Computed values

Task: estimate the r2SCAN result for amorphous Fe$_{62}$Si$_{12}$B$_{26}$ (remark: a learned potential made the glass).
Answer: specific heat capacity in the harmonic approximation at 100 K 0.236 kJ/(kg K), specific heat capacity in the harmonic approximation at 150 K 0.347 kJ/(kg K), specific heat capacity in the harmonic approximation at 200 K 0.421 kJ/(kg K), specific heat capacity in the harmonic approximation at 250 K 0.470 kJ/(kg K), specific heat capacity in the harmonic approximation at 300 K 0.504 kJ/(kg K) and specific heat capacity in the harmonic approximation at 400 K 0.544 kJ/(kg K)

Task: estimate the r2SCAN+rVV10 result for amorphous Si$_{0.73}$Ba$_{0.21}$Y$_{0.06}$O$_{0.542}$N$_{0.812}$ (remark: a learned potential made the glass).
Answer: mean Born effective charge (BEC) on barium atoms 2.71 e, mean Born effective charge (BEC) on nitrogen atoms -2.36 e, mean Born effective charge (BEC) on oxygen atoms -2.02 e, mean Born effective charge (BEC) on silicon atoms 3.06 e and mean Born effective charge (BEC) on yttrium atoms 3.53 e